harmonic transition-state theory on optB88-vdW//rev-vdW-DF2 run on the reaction Al(CH3)2* + MoF6* → Al(CH3)2F* + MoF5* on Mo(111) (remark: the same calculation in rev-vdW-DF2 missed its lab check on barriers) finished: log10(k_rev/s⁻¹) at 300 °C, per site at unit coverages = -8.5